DFT results

When Nb2S5Te3W2 [Cm, no. 8] is calculated with PBE+D3(BJ), the mean distance from W to its 3 nearest neighbours is 2.409 Å and the mean distance from Nb to its 3 nearest neighbours is 2.433 Å.